DFT results

Formula	System	Method	Remark	Result
SiI2OCH3* → CH3O* + SiI2* on the Si-terminated HfSi(210) surface (b < c < a)	-	harmonic transition-state theory on r2SCAN+rVV10//rev-vdW-DF2	the same calculation in rev-vdW-DF2 missed its lab check on barriers	log10 of the forward rate coefficient in s⁻¹ at 200 °C 5.1; log10 of the forward rate coefficient in s⁻¹ at 300 °C 6.5; log10 of the forward rate coefficient in s⁻¹ at 400 °C 7.5; log10 kb (s⁻¹ per site, unit coverages) at 300 °C 4.8
the reaction cyclo[CCCHCHCH]* → CHCHCHCC* on Hf/N-terminated HfN(100)	-	harmonic transition-state theory on r2SCAN+rVV10//rev-vdW-DF2	the same calculation in rev-vdW-DF2 missed its lab check on barriers; the saddle has no imaginary mode on a rigid slab; the barrier may be too low, as DFT didn't follow the whole path	log10 of the forward rate coefficient in s⁻¹ at 200 °C 0.7; log10 of the forward rate coefficient in s⁻¹ at 300 °C 2.9; log10 of the forward rate coefficient in s⁻¹ at 400 °C 4.5; 300 °C reverse rate constant, log10(k/s⁻¹) 6.1
the reaction C2* → 2 C* on Si-terminated Mo5Si3(110)	-	harmonic transition-state theory on optB88-vdW//rev-vdW-DF2	the same calculation in rev-vdW-DF2 missed its lab check on barriers	log10 of the forward rate coefficient in s⁻¹ at 200 °C -5.2; log10 of the forward rate coefficient in s⁻¹ at 300 °C -2.1; log10 of the forward rate coefficient in s⁻¹ at 400 °C 0.1; log10 kb (s⁻¹ per site, unit coverages) at 300 °C -1.6
Ir(cyclo[C(CHCH3)CHCHCHCH])(chd)* → Ir(chd)* + cyclo[C(CHCH3)CHCHCHCH]* on Ir(111)	chd: 1,3-cyclohexadiene	harmonic transition-state theory on rev-vdW-DF2	this method missed its lab check on barriers; an adsorbate's ring lies on the surface, and has nearly left its metal	log10 of the forward rate coefficient in s⁻¹ at 200 °C 8.4; log10 of the forward rate coefficient in s⁻¹ at 300 °C 9.5; log10 of the forward rate coefficient in s⁻¹ at 400 °C 10.2
reaction Mo(N(CH3)2)4* → Mo(N(CH3)2)3* + N(CH3)2* on Mo/Si-terminated tetragonal MoSi2(110)	-	harmonic transition-state theory on RPBE//rev-vdW-DF2	-	log10 of the forward rate coefficient in s⁻¹ at 200 °C 9.2; log10 of the forward rate coefficient in s⁻¹ at 300 °C 10.3; log10 of the forward rate coefficient in s⁻¹ at 400 °C 11.1; log10 kb (s⁻¹ per site, unit coverages) at 300 °C -3.4; log10 γ at 300 °C, γ = reaction probability per gas-surface collision -8.9
the reaction Rh(EtCp)(chd)* → Rh(cyclo[C(CHCH3)CHCHCHCH])(chd)* + H* on Rh(211) precovered with 1.1 (EtCp) per nm²	1.78 nm² cell, chd: 1,3-cyclohexadiene	harmonic transition-state theory on optB88-vdW//rev-vdW-DF2	the same calculation in rev-vdW-DF2 missed its lab check on clean surfaces' barriers; an adsorbate's ring lies on the surface, and has nearly left its metal; DFT didn't follow the whole path; may be too fast, as any rise to the separated fragments isn't counted	log10 of the forward rate coefficient in s⁻¹ at 200 °C 7.5; log10 of the forward rate coefficient in s⁻¹ at 300 °C 8.5; log10 of the forward rate coefficient in s⁻¹ at 400 °C 9.3
reaction AlH(Cp)* → AlH* + (Cp)* on Al-terminated D023-ZrAl3(110)	-	harmonic transition-state theory on rev-vdW-DF2	this method missed its lab check on barriers	log10 of the forward rate coefficient in s⁻¹ at 200 °C 7.8; log10 of the forward rate coefficient in s⁻¹ at 300 °C 8.7; log10 of the forward rate coefficient in s⁻¹ at 400 °C 9.3; log10 kb (s⁻¹ per site, unit coverages) at 300 °C 10.1
reaction AlCpI* → AlI* + (Cp)* on Al/Cu-terminated θ-CuAl2(101)	-	harmonic transition-state theory on rev-vdW-DF2	this method missed its lab check on barriers	log10 of the forward rate coefficient in s⁻¹ at 200 °C 9.7; log10 of the forward rate coefficient in s⁻¹ at 300 °C 10.2; log10 of the forward rate coefficient in s⁻¹ at 400 °C 10.5; log10 kb (s⁻¹ per site, unit coverages) at 300 °C 10.2
reaction Ni(tmeda)Cl2* + H* → Ni(tmeda)Cl* + HCl* on Al-terminated Ni2Al3(10-11)	tmeda: tetramethylethylenediamine	harmonic transition-state theory on RPBE//rev-vdW-DF2	the path may rise further; only an estimate, as no saddle converged	log10 of the forward reaction rate per site in s⁻¹ at unit coverages and 200 °C -13.0; log10 of the forward reaction rate per site in s⁻¹ at unit coverages and 300 °C -8.1; log10 of the forward reaction rate per site in s⁻¹ at unit coverages and 400 °C -4.7; log10 kb (s⁻¹ per site, unit coverages) at 300 °C 2.0
reaction Ru(tmm)(CO)3* → Ru(tmm)(CO)2* + CO* on Ru(10-15) precovered with 8.9 CO per nm²	1.69 nm² cell, tmm: trimethylenemethane	harmonic transition-state theory on RPBE//rev-vdW-DF2	an adsorbed state may be short-lived; may be too fast, as any rise to the separated fragments isn't counted; the reactant is unbound in this method, so this means little	log10 of the forward rate coefficient in s⁻¹ at 200 °C 9.2; log10 of the forward rate coefficient in s⁻¹ at 300 °C 9.8; log10 of the forward rate coefficient in s⁻¹ at 400 °C 10.2
the reaction Mo(PF3)3* → Mo(PF3)2* + PF3* on Mo/N-terminated β-Mo2N(001)	-	harmonic transition-state theory on optB88-vdW//rev-vdW-DF2	the same calculation in rev-vdW-DF2 missed its lab check on barriers; an earlier saddle may be higher; further bonds break past the saddle	log10 of the forward rate coefficient in s⁻¹ at 200 °C 8.8; log10 of the forward rate coefficient in s⁻¹ at 300 °C 9.4; log10 of the forward rate coefficient in s⁻¹ at 400 °C 9.9; log10 kb (s⁻¹ per site, unit coverages) at 300 °C 8.9
the reaction AlI3* + NiCl2* → AlClI3* + NiCl* on Al-terminated NiAl(100)	-	harmonic transition-state theory on rev-vdW-DF2	this method missed its lab check on barriers; close to its periodic image, so may depend on the cell's size; further bonds break past the saddle	log10 of the forward reaction rate per site in s⁻¹ at unit coverages and 200 °C 7.0; log10 of the forward reaction rate per site in s⁻¹ at unit coverages and 300 °C 7.9; log10 of the forward reaction rate per site in s⁻¹ at unit coverages and 400 °C 8.5
surface reaction CH3NC(CH3)(O)NCH3(ads) → Me-amd(ads) + O(ads) on Co(0001)	Me-amd: N,N'-dimethylacetamidinate	harmonic transition-state theory on r2SCAN+rVV10//rev-vdW-DF2	the same calculation in rev-vdW-DF2 missed its lab check on barriers	log10 of the forward rate coefficient in s⁻¹ at 200 °C 13.0; log10 of the forward rate coefficient in s⁻¹ at 300 °C 13.1; log10 of the forward rate coefficient in s⁻¹ at 400 °C 13.1; log10 kb (s⁻¹ per site, unit coverages) at 300 °C -0.8
dissociation of AlH(hfac)* into AlH* and hfac* on Cu(111)	hfac: hexafluoroacetylacetonate	harmonic transition-state theory on rev-vdW-DF2	this method missed its lab check on barriers; a much lower path may exist	log10 of the forward rate coefficient in s⁻¹ at 200 °C -13.1; log10 of the forward rate coefficient in s⁻¹ at 300 °C -8.6; log10 of the forward rate coefficient in s⁻¹ at 400 °C -5.4; log10 kb (s⁻¹ per site, unit coverages) at 300 °C 6.1
reaction Ru(CO)4* → Ru(CO)3* + CO* on Ru/Si-terminated CsCl-type RuSi(110) precovered with 4.1 CO per nm²	surface cell area 0.97 nm²	harmonic transition-state theory on RPBE//rev-vdW-DF2	it may split as it lands; the barrier may be too high, as the path starts above the reactants' lowest state; the saddle has no imaginary mode on a rigid slab; may be too fast, as any rise to the separated fragments isn't counted	log10 of the forward rate coefficient in s⁻¹ at 200 °C 9.5; log10 of the forward rate coefficient in s⁻¹ at 300 °C 10.0; log10 of the forward rate coefficient in s⁻¹ at 400 °C 10.3
BHOC(CH3)(CHC(CH3)(O))* → BOC(CH3)(CHC(CH3)(O))* + H* on Pt(111)	-	harmonic transition-state theory on optB88-vdW//rev-vdW-DF2	the same calculation in rev-vdW-DF2 missed its lab check on barriers; the saddle has no imaginary mode on a rigid slab	log10 of the forward rate coefficient in s⁻¹ at 200 °C 12.0; log10 of the forward rate coefficient in s⁻¹ at 300 °C 12.2; log10 of the forward rate coefficient in s⁻¹ at 400 °C 12.3; log10 kb (s⁻¹ per site, unit coverages) at 300 °C 7.3
CHCHCHCC* → CHCHCH* + C2* on the Al/Cu-terminated η2-CuAl(001) surface, indexed with b < c < a	-	harmonic transition-state theory on RPBE//rev-vdW-DF2	the surface itself rearranges	log10 of the forward rate coefficient in s⁻¹ at 200 °C 3.5; log10 of the forward rate coefficient in s⁻¹ at 300 °C 5.2; log10 of the forward rate coefficient in s⁻¹ at 400 °C 6.5; log10 kb (s⁻¹ per site, unit coverages) at 300 °C 5.3
reaction Ti(CH3)2Cp2* → Ti(CH2)(CH3)Cp2* + H* on Si-terminated C54-TiSi2(111) precovered with 8.8 Cl per nm²	surface cell area 1.82 nm²	harmonic transition-state theory on RPBE//rev-vdW-DF2	the surface itself rearranges; the layer rearranges into a lower form than its reference; the barrier may be far too high, as the path may not begin at the reactant's lowest pose; counts from the reactant's rearranged layer; the top may be too high, as its layer is in a higher form than the reactant's; may include a further rebuilding of the surface; only an estimate, as no saddle converged; may be too fast, as any rise to the separated fragments isn't counted; the reactant is unbound in this method, so this means little	log10 of the forward rate coefficient in s⁻¹ at 200 °C -18.9; log10 of the forward rate coefficient in s⁻¹ at 300 °C -13.2; log10 of the forward rate coefficient in s⁻¹ at 400 °C -9.2
surface reaction SiH3Cl* → SiH3* + Cl* over NiSi(111) (Ni/Si termination) at an iPr-dad coverage of 0.6 per nm²	1.54 nm² cell, iPr-dad: 1,4-diisopropyl-1,4-diazabutadiene	harmonic transition-state theory on rev-vdW-DF2	this method missed its lab check on clean surfaces' barriers; an adsorbed state may be short-lived; the saddle is mainly another motion than the bond's breaking; further bonds break past the saddle	log10 of the forward rate coefficient in s⁻¹ at 200 °C 10.0; log10 of the forward rate coefficient in s⁻¹ at 300 °C 10.3; log10 of the forward rate coefficient in s⁻¹ at 400 °C 10.4
dissociation of adsorbed SiH3CH3 into adsorbed SiH2CH3 and adsorbed H on the Si-terminated (011) surface of IrSi (b < a < c setting) precovered with 5.1 F per nm²	surface cell area 1.57 nm²	harmonic transition-state theory on RPBE//rev-vdW-DF2	it may split as it lands	log10 of the forward rate coefficient in s⁻¹ at 200 °C 9.7; log10 of the forward rate coefficient in s⁻¹ at 300 °C 10.1; log10 of the forward rate coefficient in s⁻¹ at 400 °C 10.4
reaction Al(Cp)* → Al* + (Cp)* on Al/Ru-terminated RuAl(110)	-	harmonic transition-state theory on optB88-vdW//rev-vdW-DF2	the same calculation in rev-vdW-DF2 missed its lab check on barriers; an adsorbate's ring lies on the surface, and has nearly left its metal	log10 of the forward rate coefficient in s⁻¹ at 200 °C 10.8; log10 of the forward rate coefficient in s⁻¹ at 300 °C 11.3; log10 of the forward rate coefficient in s⁻¹ at 400 °C 11.7
reaction Co(CO)3(NO)* → Co(CO)2(NO)* + CO* on Al/Co-terminated CoAl(110) precovered with 4.4 CH3 per nm²	surface cell area 0.91 nm²	harmonic transition-state theory on optB88-vdW//rev-vdW-DF2	the same calculation in rev-vdW-DF2 missed its lab check on clean surfaces' barriers; the layer rearranges into a higher form than its reference, and a lower one may exist; the saddle has no imaginary mode on a rigid slab; may be too fast, as any rise to the separated fragments isn't counted; further bonds break past the saddle	log10 of the forward rate coefficient in s⁻¹ at 200 °C 12.4; log10 of the forward rate coefficient in s⁻¹ at 300 °C 12.4; log10 of the forward rate coefficient in s⁻¹ at 400 °C 12.5
the reaction SiHCl3* → SiHCl2* + Cl* on Si-terminated TaSi2(10-12) precovered with 7.9 Cl per nm²	1.53 nm² cell	harmonic transition-state theory on r2SCAN+rVV10//rev-vdW-DF2	the same calculation in rev-vdW-DF2 missed its lab check on clean surfaces' barriers; the surface itself rearranges; the layer rearranges into a lower form than its reference; the layer has a lower arrangement that the search missed; counts from the reactant's rearranged layer; the top may be too high, as its layer is in a higher form than the reactant's; may include a further rebuilding of the surface; may be too fast, as any rise to the separated fragments isn't counted	log10 of the forward rate coefficient in s⁻¹ at 200 °C -11.7; log10 of the forward rate coefficient in s⁻¹ at 300 °C -7.6; log10 of the forward rate coefficient in s⁻¹ at 400 °C -4.7
the reaction N2O* → N2* + O* on Mo(110) precovered with 1.7 PhEt per nm²	1.75 nm² cell, PhEt: ethylbenzene	harmonic transition-state theory on rev-vdW-DF2	this method missed its lab check on clean surfaces' barriers; it may split as it lands; the layer rearranges into a higher form than its reference, and a lower one may exist; the search may have missed a lower arrangement of the layer; no saddle was found on the path	log10 of the forward rate coefficient in s⁻¹ at 200 °C 11.9; log10 of the forward rate coefficient in s⁻¹ at 300 °C 12.2; log10 of the forward rate coefficient in s⁻¹ at 400 °C 12.4